Calculated properties

Compound & Case & Functional & Remark & Result \\
\hline
6-layer WS$_2$ in AbA BcB CaC BcB CaC AbA stacking & atomic planes listed from the bottom, A/B/C for anions and a/b/c for cations & rev-vdW-DF2 & not checked against measurements; this method probably binds layers somewhat too strongly & areal binding energy per interlayer interface 22.58 meV/Å² \\
bilayer of H-MoSTe (Te-Mo-S from the bottom) on H-MoSTe (S-Mo-Te from the bottom) sliding from AbA BaB to AbA CbC stacking & atomic planes listed from the bottom, A/B/C for anions and a/b/c for cations & rev-vdW-DF2 & not checked against measurements; sensitive to the choice of valence shells & layer-layer binding energy in the AbA BaB registry 24.63 meV/Å²; activation energy for sliding away from AbA BaB stacking 52.03 meV per unit cell; sliding barrier per unit area E$_b$/A from AbA BaB stacking 5.379 meV/Å²; energy barrier E$_b$ for sliding away from the AbA CbC registry 0.25 meV per unit cell; maximum interlayer shear stress for sliding out of AbA BaB stacking 941 MPa \\